Simulation summary

interstitial O near the interface of amorphous HfO2 on monolayer MoS2, 5.5 Å into the amorphous HfO2 from interface 1, bonded to 1 Hf + 1 O at charge +1, bonded to 3 Hf at charge -2 by r²SCAN+rVV10 (remark: one site in one model; a metastable level in HSE06; the glass itself may hold the carrier; includes a wider rearrangement of the stack; the defect moves or rebonds away from this site; its depth differs with its charge; the same calculation in HSE06 missed its lab check) => transition level above valence band of monolayer MoS2 (0/-1) 0.69 eV, transition level above valence band of monolayer MoS2 (-1/-2) 0.65 eV
gaseous CCl2Br, name: bromodichloromethyl radical by binary-encounter-Bethe (BEB) theory on G0W0 levels//ωB97X-D3(BJ) (remark: not checked against measurements) => electron-impact ionization rate coefficient (Maxwellian electrons, kT = 2 eV) 3.4e-16 m³/s, electron-impact ionization rate coefficient (Maxwellian electrons, kT = 3 eV) 2.8e-15 m³/s, electron-impact ionization rate coefficient (Maxwellian electrons, kT = 5 eV) 1.8e-14 m³/s, electron-impact ionization rate coefficient (Maxwellian electrons, kT = 10 eV) 9.3e-14 m³/s
aqueous-phase conversion of [Ti(C2O4)2(OH)2]²⁻ to [Ti(C2O4)3]²⁻ with uptake of one C2H2O4 and release of 2 H2O, ligand, in any protonation state: oxalate by LC-ωPBE-D3(BJ)/SMD//B3LYP-D4 with no outer waters (remark: not checked against measurements, and ωB97M-V/SMD's mean absolute error on binding constants is 9.3 log units) => log10 of the equilibrium constant at 25 °C 6.4
gas-phase ligand exchange Ti(CH3)2Cp2 + AlCl3 → Ti(CH3)2CpCl + AlCpCl2 by r²SCAN-D4//ωB97X-D3(BJ) (remark: not checked against measurements) => reaction enthalpy at 298 K 19.1 kJ/mol
gaseous Pd(OH)(hfac)⁺, doublet, cation of: (hexafluoroacetylacetonato)(hydroxo)palladium by ωB97X-D3(BJ) => Hirshfeld charge on the Pd atom 0.94 e, Hirshfeld charge on the hydroxo ligand 0.04 e, Hirshfeld charge on the hexafluoroacetylacetonato ligand 0.02 e, Hirshfeld spin population on the Pd atom 0.37, Hirshfeld spin population on the hydroxo ligand 0.58, Hirshfeld spin population on the hexafluoroacetylacetonato ligand 0.05
Al–F scission in adsorbed Al(N(CH3)2)2F yielding surface-bound Al(N(CH3)2)2 and F fragments on Al/Ru-terminated RuAl(110) by rev-vdW-DF2 (remark: this method missed its lab check) => activation barrier from the adsorbed reactant 1.28 eV, energy of the transition state relative to the gas-phase reactant -1.60 eV
alpha-cristobalite SiO2 (101) surface carrying 4.9 × 10¹⁴ single silanols/cm², band of the symmetric Ru-C stretch of C bonded to O and Ru (one mode per cell) at the reacting site after the step O-H* + RuCpEt(CO)2 → O-Ru(C5H5)(CO)2* + C2H6, 1.6 nm² cell by r²SCAN+rVV10 (remark: the product may have lower forms) => mean length of the stretching bonds 1.868 Å, Cartesian force constant between the bond's two atoms (along the bond) 12.3 eV/Å²
zinc-blende SiGe, B–F complex (B(Ge)–F(i)), an ordered alloy, charge -1, spin 1/2, about Cs symmetry, nucleus: Si with 4 Ge at 2.38 to 2.40 Å, 5.54 Å from the atom with the most spin, mean of 2 alike by r²SCAN on HSE06 geometries (remark: this charge is never the stable one; probably depends on the cell's size) => net spin on the atom (in its Voronoi cell) 0.022 electrons
reaction Al(CH3)2(Cp)* → Al(CH3)(Cp)* + CH3* on Al/Cu-terminated θ-CuAl2(101) by harmonic transition-state theory on optB88-vdW//rev-vdW-DF2 (remark: the same calculation in rev-vdW-DF2 missed its lab check on barriers) => log10 of the forward rate constant in s⁻¹ (200 °C) 9.8, log10 of the forward rate constant in s⁻¹ (300 °C) 10.3, log10 of the forward rate constant in s⁻¹ (400 °C) 10.6, log10 of the backward rate constant in s⁻¹ (300 °C, per site at unit coverages) 9.5, log10 of the reaction probability per collision from the gas (300 °C) 0.0
TaSi2 in P6222, free-standing 1.2 nm thick (10-10) film, 17 atomic layers, both faces Si-terminated and cut 0.66 Å above the next Si layer, 300 K, current along [1-210] by PBEsol on rescaled r²SCAN geometries (remark: not checked against measurements) => ballistic conductance per width 4.03 G₀/nm, ballistic conductance per cross-sectional area 0.261 ×10¹⁵ S/m², ratio to the bulk's ballistic conductance per area 0.699, ratio to the bulk's conductivity (at the same constant relaxation time) 0.373
amorphous In-Ga oxide (In:Ga = 3:1), O atom (bonded to 3 In; 3.63 Å from the defect) at an O vacancy holding one H (charge +1; as H on metal; the missing O was bonded to 3 In and 1 Ga; nearest metals In at 2.1 Å, Ga at 2.2 Å, In at 2.2 Å, In at 2.5 Å and In at 3.4 Å) by DFT (r2SCAN) (remark: such values missed their lab check; a learned potential made the glass) => quadrupole coupling C_Q of ¹⁷O 4.55 MHz, field-gradient asymmetry η 0.52
HfZrO4 in Pc, C on O's site next to Sc on Hf's site, polar orthorhombic phase, Hf and Zr in alternate (001) planes, charge 0, spin 1/2, on the O site with 2 Hf and 1 Zr at a mean 2.11 Å, about C1 symmetry, nucleus: Sc with 6 O at 2.03 to 2.28 Å and 1 C at 2.26 Å, part of the defect, 2.26 Å from the atom with the most spin by PBEsol on HSE06 geometries (remark: not checked against measurements; this charge is never the stable one) => quadrupole coupling eQVzz/h of ⁴⁵Sc 23.7 MHz
step RuOF4* + Al* → RuOF3* + AlF* on Ru(0001) with a preadsorbed Al coverage of 13.8 nm⁻², 1.02 nm² cell by rev-vdW-DF2 (remark: this method missed its lab check on clean surfaces' barriers; an adsorbed state may be short-lived; it may split as it lands; the surface itself rearranges; the barrier may be too high, as the path starts above the reactants' lowest state; the barrier may be too low, as DFT didn't follow the whole path) => activation barrier from the separately adsorbed reactants 1.40 eV
ZrO2 (polar orthorhombic Pca2₁) doped with Be on 3.12% of the cation sublattice and charge-balanced by vacancies on 1.56% of O sites, (001) film at -2% biaxial strain, one quasi-random Zr31BeO63 cell, lowest unconstrained path found for polarization reversal in 32 formula units by r²SCAN+rVV10 (remark: not checked against measurements) => switching barrier 19.0 meV per formula unit
amorphous ternary oxide containing indium and zinc in a mole ratio of 1 to 5, O atom (neighbours Zn at 1.84 Å (which has 3 O), Zn at 1.96 Å (4 O), Zn at 1.99 Å (3 O), Zn at 2.03 Å (4 O); 1.88 Å from the defect) at an O vacancy (charge 0; the missing O was bonded to 1 In and 4 Zn; nearest metals Zn at 1.7 Å, Zn at 1.7 Å, In at 2.3 Å, Zn at 2.3 Å and Zn at 2.4 Å), 1 eV broadening, energy scale calibrated to ZnO's measured peak by r²SCAN with a full core hole (remark: not checked against measurements; a learned potential made the glass; it may ionize in a larger cell) => peak cross-section of the O K-edge absorption (1st of 3 peaks) 0.49 Mb, peak cross-section of the O K-edge absorption (2nd of 3 peaks) 0.98 Mb, peak cross-section of the O K-edge absorption (3rd of 3 peaks) 0.49 Mb
additional O atom in a-Hf41Si11N48, mean over cells by DFT (r2SCAN) (remark: not checked against measurements; an unconverged hop may be higher; the glass itself settled at a saddle, which makes this unsure; a learned potential made the glass) => zero-point correction to the activation energy of permeation (from triplet O2 gas) 0.01 eV